DFT results

Within DFT (r2SCAN), Hf$_2$GaBi$_3$ (space group P-4m2) is found to have a permittivity at 633 nm (ε1) of 10 and a permittivity at 633 nm (ε2) of 18.